Computed values

Crystal	Space group	System	Method	Remark	Result
S/Mo(100) at a coverage of 10.1 atoms/nm²	-	recoil ejection of Mo from the surface, kick along the outward normal to the Mo atom, which has 9 Mo-Mo and 4 Mo-S bonds to the surface and lies 1.56 Å below the highest atom, 0.79 nm² cell at 0 K, one trajectory after a recoil of 11.1 eV	r²SCAN molecular dynamics	-	normal component of the Mo kinetic energy after 12.8 fs 9.38 eV; normal component of the Mo kinetic energy after 23.74 fs 7.13 eV; normal component of the Mo kinetic energy after 38.67 fs 5.85 eV; normal component of the Mo kinetic energy after 52.04 fs 5.17 eV; normal component of the Mo kinetic energy after 69.43 fs 4.19 eV; normal component of the Mo kinetic energy after 88.99 fs 3.25 eV
Si2CN4	Aea2	Fe on Si's site	DFT-HSE06	this method missed its lab check	lowest stable charge state -2 e
amorphous In-Zn-O with In:Zn = 1:5	-	H on metal at an O vacancy holding one H (charge +1)	DFT-r2SCAN	such values missed their lab check, which had only other elements; a learned potential made the glass; some sites include a lasting rearrangement of the glass	average absolute value of C_Q(²H) across 19 sites 0.048 MHz; ²H C_Q magnitude (min. of 19 sites) 0.027 MHz; largest absolute ²H quadrupole coupling constant C_Q among 19 sites 0.065 MHz; ²H C_Q magnitude std. dev. (1σ, 19 sites) 0.011 MHz; size of the quadrupole coupling C_Q of ²H, mean over the 7 sites where it's bonded to 1 In and 1 Zn 0.047 MHz; average absolute quadrupolar coupling constant C_Q of H-2, 7 sites bonded to 2 Zn 0.054 MHz
TiI4 on N(CH3)2-covered C54 TiSi2(111) (Si-terminated, initially 3.7 N(CH3)2/nm²)	-	1.36 nm² cell	rev-vdW-DF2	-	Bader charge on the adsorbate (net) -0.35 e; adsorption-induced work function change 1.33 eV; highest harmonic wavenumber of the adsorbate 308 cm-1
reactant-side complex (gas-phase protolysis, GeH2(OH)2 + H2O → GeH(OH)3 + H2)	-	singlet	ωB97X-D3(BJ)	-	hydrogen–hydrogen distance for the bond formed by the reaction 3.12 Å; H–H Mayer bond order (bond formed in the reaction) 0.00
the reaction CHCHCHCHCH* → CHCHCH* + C2H2* on Al-terminated NiAl(100)	-	-	harmonic transition-state theory on rev-vdW-DF2	this method missed its lab check on barriers	200 °C forward rate constant, log10(k/s⁻¹) 5.9; 300 °C forward rate constant, log10(k/s⁻¹) 7.3; 400 °C forward rate constant, log10(k/s⁻¹) 8.2; log10 k_b (s⁻¹ per site, unit coverages) at 300 °C -0.3
amorphous Ga-Zn oxide (Ga:Zn = 1:2)	-	H atom (neighbours Ga at 1.58 Å (which has 3 O), Zn at 1.89 Å (3 O); nearest O at 2.60 and 2.63 Å) at an O vacancy holding one H (charge -1; as H on metal; the missing O was bonded to 2 Ga and 1 Zn; nearest metals Zn at 1.8 Å, Ga at 1.9 Å, Ga at 2.1 Å, Zn at 2.7 Å and Ga at 3.4 Å)	DFT-r2SCAN	such values missed their lab check, which had only other elements; a learned potential made the glass; metals trap two of the electrons, and in HSE06 such forms are almost never as stable as charge +1	²H C_Q 0.076 MHz; η (EFG) 0.19
ZrSiO4 (zirconium silicate)	No. 141	Na_{Zr} center, with the pure elements as reservoirs	r²SCAN with HSE06 band edges	an unsure finite-size correction; not checked against measurements	defect formation energy E^f for a mid-gap Fermi level 8.42 eV; defect charge state q (E_F at midgap) -3 e
monoclinic HfO2(-111) hydroxylated to 2.3 bridged and 2.3 terminal OH groups/nm²	-	surface O atom (bonded to 2 Hf, and to Hf of the adsorbate; 0.7 Å below the adsorbate-free surface's top heavy atom) beside the adsorbed product of the step O-H* + O-Hf(OtBu)3* → (O)2Hf(OtBu)2* + tBuOH (earlier: Hf(OtBu)4 binds at O-H and loses OtBu as tBuOH), coverage 0.76 per nm²	r²SCAN on r²SCAN+rVV10 geometries	the product may have lower forms	initial-state Bader charge of O (no core hole) -1.30 e; atoms-in-molecules (AIM) charge on O with the core vacancy present and its charge counted -0.79 e
bare Ir(111)	-	band of the rock of CH3 bonded to N (the 2nd highest in wavenumber of 4 such; one mode per cell) at the reacting site after the step Hf(NMe2)4 → Hf(NMe2)3* + NMe2*, 1.0 nm² cell	DFT-PBEsol	not checked against measurements; the product may have lower forms	absolute IR intensity A per cell (E-field perpendicular to the surface) 0.3 km/mol
V_O–F pair near the Al2O3/GaN(0001) heterointerface	-	4.8 Å into the amorphous Al2O3 from interface 1, the Ga face, (0001), of GaN against Al2O3	DFT-HSE06	one site in one model; shallow levels aren't counted	thermodynamically stable charge state for all Fermi levels in the GaN gap 1 e
normal-density SiO2 continuous random network generated by bond switching	-	reaction Si-O + HCl → Si-Cl + H-O of one molecule with one Si-O bond, at one 1.63 Å bond picked for a low product, with the attacked Si bonded to 4 O, and the leaving O to 2 Si at an angle of 130° to the bond	r²SCAN+rVV10	the glass is a bond-switching model	zero-point energy correction to the pre-reaction complex energy (relative to the free gas and the empty glass) 0.06 eV; zero-point contribution to the energy of reaction (referenced to the isolated molecule and pristine glass) 0.13 eV